Calculated properties

Compound & Space group & Case & Functional & Remark & Energy quantum of the softest of the three localised argon vibrations with the host held fixed [meV] & Ar LVM energy (middle of 3 modes, fixed host) [meV] & Energy of the highest of the three local vibrational modes of Ar in a frozen host lattice [meV] \\
\hline
RuO$_{2}$ & P4$_{2}$/mnm & Ar bound to the O vacancy, Ar with 3 Ru and 9 O neighbors & r²SCAN & run without spin, though r2SCAN would give the crystal moments & 14 & 41 & 52 \\
Ti & P6$_{3}$/mmc & interstitial Ar, energetically preferred site, Ar with 6 neighboring Ti & r²SCAN & - & 31 & 31 & 36 \\